Computed values

Q: What does DFT-r2SCAN give for In₂GaAl₂As₅ (C2)?
A: The ΔE_f is -0.5 eV per atom.

Q: What does rVV10 give for Cr₂Se₂ClI (Pmm2)?
A: The ΔE_f is -0.7 eV per atom.

Task: estimate the DFT-r2SCAN result for Ag3Cu2 (P4/mmm).
Answer: ΔE_f 0.1 eV per atom

Q: What does DFT-HSE06 give for Hf4Ti3C2N5 (R3m)?
A: The ΔE_f is -1.6 eV per atom.

Q: What does DFT-r2SCAN give for Cu2InAlS2Se2 (C2)?
A: The ΔE_f is -0.7 eV per atom.

Task: estimate the PET-OMat-S (machine-learned potential) result for Ge₂Si₅C (Cm).
Answer: ΔE_f 0.3 eV per atom

Task: estimate the TM result for a 2D sheet of SrInBF₆ (P1) (1-layer) (remark: doubtful: it includes the strain energy of another functional's geometry).
Answer: ΔE_f -2.9 eV per atom

Task: estimate the r2SCAN+D3(BJ)+SOC result for Mg₂YAg (F4̄3m) (remark: doubtful: it includes the strain energy of another functional's geometry).
Answer: ΔE_f -0.2 eV per atom

Task: estimate the DFT (LDA) result for Sc4PAsBi2 (Imma) (remark: doubtful: it includes the strain energy of another functional's geometry).
Answer: ΔE_f -1.1 eV per atom

Q: What does DFT-r2SCAN give for Nb₂Al₃ (C2/m)?
A: The ΔE_f is -0.3 eV per atom.

Q: What does r2SCAN+D3(BJ) give for ScNbO₄ (C2/m)?
A: The ΔE_f is -3.4 eV per atom.

Q: What does r2SCAN+D3(BJ) give for YSc2Pd3 (P4/mmm)?
A: The ΔE_f is -0.9 eV per atom.

Q: What does mBEEF give for ScNb₂Rh₉ (P4/mmm) (remark: doubtful: it includes the strain energy of another functional's geometry)?
A: The ΔE_f is -0.6 eV per atom.

Task: estimate the rev-vdW-DF2 result for RuNi8 (I4/mmm) (remark: doubtful: it includes the strain energy of another functional's geometry).
Answer: ΔE_f 0.0 eV per atom

Task: estimate the DFT-PBEsol result for Sc₃Ga (Pm3̄m).
Answer: ΔE_f -0.3 eV per atom

Task: estimate the vdW-DF result for ScPd₇Ga₂ (I4/mmm) (remark: doubtful: it includes the strain energy of another functional's geometry).
Answer: ΔE_f -0.6 eV per atom

Task: estimate the DFT-PBEsol result for Zn₂TiO₄ (P4₃22).
Answer: ΔE_f -2.2 eV per atom
In experiments on it, the formation enthalpy is -1649.8 kJ/mol (tetragonal, 298 K).

Task: estimate the DFT-PBEsol result for Ge₅SSe₃Te (R3m).
Answer: ΔE_f -0.2 eV per atom

Task: estimate the DFT-r2SCAN result for pyrite-type RuS₂ (Pa3̄).
Answer: ΔE_f -0.7 eV per atom
When it is measured, the formation enthalpy is -48.1 kcal/mol (298 K).

Q: What does DFT-r2SCAN give for a sheet of Ni5GeS2 (I4/mmm) (1 layer) (remark: doubtful: it includes the strain energy of another functional's geometry)?
A: The ΔE_f is -0.4 eV per atom.

Task: estimate the rev-vdW-DF2 result for Ta₄Te₇S (Pm).
Answer: ΔE_f -0.4 eV per atom

Q: What does r2SCAN-L give for NbSn2Se5S (Cm) (remark: doubtful: it includes the strain energy of another functional's geometry)?
A: The ΔE_f is -0.6 eV per atom.

Q: What does DFT-r2SCAN give for Sc₆Bi₃SbTe₂ (C2)?
A: The ΔE_f is -1.1 eV per atom.

Task: estimate the rev-vdW-DF2 result for Bi₄SeS₃Cl₄ (Pm).
Answer: ΔE_f -0.8 eV per atom

Task: estimate the DFT-PBEsol result for Sc₂Ti₂Sn₂N (I4/mmm).
Answer: ΔE_f -1.1 eV per atom

Task: estimate the DFT-HSE06 result for Co₃Ni₃In₂ (Fmmm) (remark: doubtful: it includes the strain energy of another functional's geometry).
Answer: ΔE_f 0.0 eV per atom

Q: What does r2SCAN+D3(BJ) give for a 2D sheet of stibnite (Sb₂S₃) (1-layer)?
A: The ΔE_f is -0.3 eV per atom.

Q: What does OFR2 give for Ti₄CO₅ (C2/m) (remark: doubtful: it includes the strain energy of another functional's geometry)?
A: The ΔE_f is -2.7 eV per atom.

Task: estimate the DFT-PBEsol result for EuZnIn (Imm2).
Answer: ΔE_f -0.4 eV per atom

Q: What does DFT-r2SCAN give for Cd₃Hg₂S₂Se₃ (R3m)?
A: The ΔE_f is -0.6 eV per atom.

Q: What does DFT-PBEsol give for ZrRuIn (Cmcm)?
A: The ΔE_f is -0.4 eV per atom.

Task: estimate the MACE-MPA-0 (machine-learned potential) result for PdNi₂P (Cmcm).
Answer: ΔE_f -0.5 eV per atom